First-principles data

Within ωB97M-V/SMD//B3LYP-D4 with no outer waters, [AsO₂(H₃SiO₄)₂]⁻ in aqueous solution (tetrahedral, singlet, ligand bound by 2 O, protonated at O ×6; ligand, in any protonation state: silicate) is found to have a lowest Wiberg bond order from As to the ligand's O of 0.65, a highest Wiberg bond order from As to the ligand's O of 0.67, a lowest Wiberg bond order from As to oxo of 1.03 and a highest Wiberg bond order from As to oxo of 1.19.